Calculations on interstitial H in amorphous In-Zn oxide (In:Zn = 1:3) (153-atom sample no. 7, Fermi level at the conduction band minimum, against ½H2) with DFT-HSE06 (remark: a learned potential made the glass; the activation energy is too high, to judge by measurements) yield an E_f + Em (lowest formation energy, long-range migration barrier), q = +1 of -0.12 eV.
Calculations on the dissociation of adsorbed AlCl3 into adsorbed AlCl2 and Cl on CO-precovered Al/Ni-terminated NiAl(110) (8.5 CO/nm²) (0.94 nm² cell) with optB88-vdW//rev-vdW-DF2 (remark: the same calculation in rev-vdW-DF2 missed its lab check on clean surfaces' barriers; the barrier may be too high, as the path starts above the reactants' lowest state; the saddle has no imaginary mode on a rigid slab) yield an activation energy (Ea) relative to the adsorbed reactant state of 0.44 eV.
With ωB97M-V/SMD//B3LYP-D4, we obtain for the aqueous cleavage of the Ge-H bond of Ge(SiH3)3-H (a cluster model of SiGe) by acid hydrolysis with H3O⁺ (3 further explicit waters, etchant at 1 mol/L, direct path with no adduct) (remark: this method missed its lab check; ωB97M-V's barriers for Ge and SiGe are far above those from measured etch rates) a gas-phase electronic term ΔE‡_gas of the Gibbs energy of activation at 25 °C of 63.9 kJ mol⁻¹, a continuum solvation term of the activation Gibbs energy ΔG‡ at 25 °C of 35.6 kJ mol⁻¹, a ZPE contribution to ΔG‡ at 25 °C of -0.8 kJ mol⁻¹, a thermal enthalpy contribution to the Gibbs free energy of activation at 25 °C of 1.3 kJ mol⁻¹ and an entropic contribution (−TΔS‡) to the Gibbs free energy of activation at 25 °C of 51.0 kJ mol⁻¹.
With RPBE//r²SCAN+rVV10, we obtain for the etch step *TiCl + HF(g) → *TiCl-F + H (on 1 O) (HF splitting its H-F bond) on chlorinated rutile TiO2(110), with 2.6 terminal Cl and 2.6 bridging Cl per nm² (1.15 nm² cell) (remark: not checked against measurements; includes the strain of a crowded layer; sensitive to the slab's thickness) an initial-state adsorption energy E_ads (negative values indicate binding) of -0.23 eV.